DFT results

* Sc4NiPt2Pd (R-3m): DFT-PBEsol calculated band-gap energy 0.00 eV
* Rb₂AuRhF₆ (No. 225): M08-SO calculated band-gap energy 6.23 eV
* ordered Hf₀.₅Zr₀.₅O₂ (No. 88), +0.5% isotropic strain within the (001) plane: HSE06@PBE calculated band-gap energy 6.21 eV
* MoW₂Al₆ (No. 21), at a pressure of 6 GPa: DFT-PBEsol calculated band-gap energy 0.00 eV
* RuPd₄NiSi₃ (No. 38): optB86b-vdW calculated band-gap energy 0.00 eV
* Ba2Sc3GaO8 (P3): HISS calculated band-gap energy 5.51 eV
* NaAgCdSeS (No. 156), +3% [11̄00] uniaxial strain: DFT-r2SCAN (remark: doubtful: the gap is so narrow that the bands may be crossed or inverted) calculated band-gap energy 0.09 eV
* Ba₂Au₂HfS₅ (No. 12): DFT-r2SCAN (remark: doubtful: the gap is so narrow that the bands may be crossed or inverted) calculated band-gap energy 0.06 eV
* CdSn3O4 (I4mm), at 8 GPa: rVV10 calculated band-gap energy 0.57 eV
* MoFe₃ (No. 194): DFT-PBEsol calculated band-gap energy 0.00 eV
* ordered Al₀.₅Ga₀.₅Te (No. 8), -1.5% isotropic strain within the (001) plane: HSE06+D3 calculated band-gap energy 1.51 eV
* ordered SnS₀.₂Te₀.₈ (No. 44), -1.5% isotropic strain within the (100) plane: DFT-HSE06 calculated band-gap energy 0.18 eV
* C₁₁H₇N (No. 4), +0.75% isotropic strain within the (001) plane: HSE06+D3(BJ) calculated band-gap energy 3.39 eV
* Ag6Bi2SC4O16 (Fd-3): revM06 calculated band-gap energy 0.75 eV
* MgTe (No. 194), at a pressure of 4 GPa: DFT-HSE06 calculated band-gap energy 1.36 eV [measured: MgTe (phase not stated) at ambient pressure: band gap = 3.5 eV (approximate value)]
* Y₈ON (No. 5), +1.5% isotropic strain within the (010) plane: vdW-DF2 calculated band-gap energy 0.00 eV
* IrSi₄O₁₀ (No. 130), fixed CoSi₄O₁₀ cell: DD-r2SCANH calculated band-gap energy 4.60 eV
* CsYCl2Br2 (R3m), on the lattice of RbYCl2Br2: HSE06@PBE calculated band-gap energy 5.58 eV
* NbSbTe (No. 129): HSE03 calculated band-gap energy 0.00 eV
* NbVAu₈Ag₂ (No. 123): DFT-r2SCAN calculated band-gap energy 0.00 eV
* Hg₂ZnTe₃ (No. 71): DFT-r2SCAN calculated band-gap energy 0.00 eV
* La₂AsPO₈ (No. 82), -1% [100] uniaxial strain: DFT-HSE06 calculated band-gap energy 6.48 eV
* BiAsTe₃ (No. 160): HISS+SOC calculated band-gap energy 0.20 eV
* PdAuAl₂ (No. 225): WC calculated band-gap energy 0.00 eV